Calculated properties

With MACE-MPA-0 (machine-learned potential), we obtain for CsScCdBr6 (P312) an energy of formation of -1.7 eV/atom.